Simulation summary

- rhombohedral lanthanum aluminum oxide (R-3c), V_Al–Hf_Al center, ground-state structure at each charge state q: DFT-HSE06 (remark: rough, as the host's stress is far from linear; not checked against measurements) relaxation volume for q = -2, E_F at the VBM 24.1 Å^3, relaxation volume (charge state -2, electron reservoir at the CBM) 27.0 Å^3, change in formation energy per unit tensile biaxial strain in the (001) plane for charge state -2 with the Fermi level at the valence band maximum -486 meV/%, rate of change of the formation energy with uniaxial-stress tensile strain along [100], q = -2, Fermi energy at the valence band edge, lowest value over orientations -120 meV/%, max ∂E_form/∂ε for [100] uniaxial stress, tension positive, maximum taken over orientations, charge state q = -2, ε_F = VBM -99 meV/%